Calculated properties

compound, space group, case, functional, result
Ru3Ir, P63/mmc, "(0001) surface, 8.6 Å film", DFT-LDA, density of states N(E) averaged over approximately E_F ± 0.2 eV 1.150 states/eV per atom
LaYRu2Zn, Cm, -, r2SCAN+SOC, density of states N(E) averaged over approximately E_F ± 0.4 eV 0.723 states/eV per atom
Ca3SnSe4, -, "slab model of the (110) surface, around 12 Å thick, {100} surface in the parent cubic setting, substitutional Cd on the outermost Ca sites", DFT (PBEsol), density of states N(E) averaged over approximately E_F ± 0.2 eV 0.101 states/eV per atom
tetragonal CsAgCl2, -, "neutral Vac_Ag center, pure-element reservoirs, 32-atom supercell", WC, defect formation enthalpy ΔH_f 0.68 eV